| Formula | Symmetry | Functional | Result |
|---|---|---|---|
| CaMg9Ag3 | C2/m | r²SCAN | bulk resistivity times mean free path along the axis where the product is largest 15.2 ×10⁻¹⁶ Ω m² |
| Sc4NiPd2Ag | R-3m | r²SCAN | bulk resistivity times mean free path along the axis where the product is largest 10.8 ×10⁻¹⁶ Ω m² |
| Y4Co | Fdd2 | r²SCAN | bulk resistivity times mean free path along the axis where the product is largest 45.0 ×10⁻¹⁶ Ω m²; spin polarization of the current 25 % |
| LaRhAl4Ge2 | P4/mmm | r²SCAN | bulk resistivity times mean free path along the axis where the product is largest 38.1 ×10⁻¹⁶ Ω m² |
| Rh2CoGa | P4/mmm | r²SCAN | bulk resistivity times mean free path along the axis where the product is largest 13.5 ×10⁻¹⁶ Ω m²; spin polarization of the current 13 % |
| Sr6Mg5In | Cmmm | r²SCAN | bulk resistivity times mean free path along the axis where the product is largest 21.7 ×10⁻¹⁶ Ω m² |
| ordered Mg0.5Zn2.5Pd | Pbam | r²SCAN | bulk resistivity times mean free path along the axis where the product is largest 9.94 ×10⁻¹⁶ Ω m² |
| Zr4InAsN2 | P-6m2 | r²SCAN | bulk resistivity times mean free path along the axis where the product is largest 29.1 ×10⁻¹⁶ Ω m² |